When InAs [F-43m] (in uniaxial strain normal to (110), lateral lattice held) is calculated with HSE06 on r2SCAN geometries (remark: not checked against measurements), the ideal uniaxial strength at zero transverse strain (estimated at the strain where the r2SCAN stress peaks) is 11.4 GPa.
When cubic CdTe [F-43m] (in uniaxial strain normal to (111), lateral lattice held) is calculated with HSE06 on r2SCAN geometries (remark: not checked against measurements), the ideal uniaxial strength at zero transverse strain (estimated at the strain where the r2SCAN stress peaks) is 5.78 GPa.
When cubic CoAl [Pm-3m] (in uniaxial strain normal to (110), lateral lattice held) is calculated with DFT-r2SCAN (remark: not checked against measurements; run without spin, though a magnetic state lies lower at the highest stress; in r2SCAN an instability sets in before the peak), the theoretical strength in uniaxial strain, taken at the first true-stress peak is 39.7 GPa, the nominal tensile strain at the stress maximum is 24 % and the ideal strength divided by the uniaxial-strain modulus is 0.099.